Simulation summary

La4Ni3Sb8 in #42, Ga at the Sb position (Ga_Sb) (site 3 of 3), 1 of 16 replaced
functional: optB88-vdW
remark: doubtful: it includes the strain energy of another functional's geometry
ΔE_sub: 0.45 eV

magnesium orthogermanate in #227, Sr at the Mg position (Sr_Mg), 1 of 8 replaced
functional: MACE-MPA-0 (machine-learned potential)
ΔE_sub: 1.89 eV